Q: What does r2SCAN with the RPA's correction give for a neutral V_Ba center in Ba4Zr3TiO12 (No. 107)?
A: The energy of a vacancy of Ba with the RPA's correction is 9.72 eV.

Task: estimate the r2SCAN with the RPA's correction result for a neutral V_Ba center in BaIrGe3 (No. 107).
Answer: energy of a vacancy of Ba with the RPA's correction 4.41 eV